At the r2SCAN+rVV10 level, a free-standing ZrO₂ slab (parent phase: polar orthorhombic Pca21, orientation: (101), cation layers: 8) (polar along c, each face carrying 4 H₂O per 37 Å² surface cell) (remark: not checked against measurements; it may have no barrier to the lower form; only metastable) shows a spacing between cation layers 1 and 2 (counted from the polarization's positive face) of 1.718 Å, a spacing between cation layers 2 and 3 (counted from the polarization's positive face) of 1.871 Å, a spacing between cation layers 3 and 4 (counted from the polarization's positive face) of 1.858 Å, a spacing between cation layers 4 and 5 (counted from the polarization's positive face) of 1.843 Å, a spacing between cation layers 5 and 6 (counted from the polarization's positive face) of 1.853 Å and a spacing between cation layers 6 and 7 (counted from the polarization's positive face) of 1.842 Å.
According to r2SCAN+rVV10, a free-standing HfO₂ slab (parent phase: polar orthorhombic Pca21, orientation: (100), cation layers: 6) (polar axis ∥ c, 2 O removed and 2 NH put in instead at each surface of a 25 Å² cell) (remark: not checked against measurements) has a spacing between cation layers 1 and 2 (counted from the surface, mean of both faces) of 2.532 Å, a spacing between cation layers 2 and 3 (counted from the surface, mean of both faces) of 2.620 Å and a spacing between cation layers 3 and 4 (counted from the surface, mean of both faces) of 2.621 Å.
According to r2SCAN+rVV10, a free-standing Hf₀.₅Zr₀.₅O₂ slab (parent phase: polar orthorhombic Pca21, orientation: (101), cation layers: 12) (c-axis polarization, plane-by-plane Hf/Zr alternation, 1×2 surface supercell, 1 extra O²⁻ on the positive surface and as many missing from the negative surface per 74 Å²) (remark: not checked against measurements) has a spacing between cation layers 1 and 2 (counted from the polarization's positive face) of 1.462 Å, a spacing between cation layers 2 and 3 (counted from the polarization's positive face) of 1.979 Å, a spacing between cation layers 3 and 4 (counted from the polarization's positive face) of 1.797 Å, a spacing between cation layers 4 and 5 (counted from the polarization's positive face) of 1.812 Å, a spacing between cation layers 5 and 6 (counted from the polarization's positive face) of 1.814 Å and a spacing between cation layers 6 and 7 (counted from the polarization's positive face) of 1.819 Å.